Ge₂SeO₃ (space group P2₁, no. 4) / HSE06 hybrid DFT / enthalpy of mixing ΔH_mix from the P41212 end members GeO₂ and GeSe₂: 57.31 meV/atom